We ran r²SCAN on Co3Mn2V in No. 65 and found that its magnetic moment is 1.66 μB per atom.

When CrLaO6Pd in No. 163 is calculated with r²SCAN, the magnetic moment is 0.11 μB per atom.

We ran r²SCAN on Al2BiSr5 in No. 140 and found that its magnetic moment is 0.28 μB per atom.

When Mo2O16P4Sr in No. 14 is calculated with r²SCAN+U, the magnetic moment is 0.00 μB per atom.

When O8P2Rb3Sr in No. 12 is calculated with r²SCAN, the magnetic moment is 0.07 μB per atom.

When Cu3Ga2(SeO3)6 in P21/c is calculated with r²SCAN, the magnetic moment is 0.00 μB per atom.

We ran r²SCAN+rVV10 on Ta4MoS10 in Cm and found that its magnetic moment is 0.13 μB per atom.

When NVY2Zn in No. 123 is calculated with r²SCAN, the magnetic moment is 0.45 μB per atom.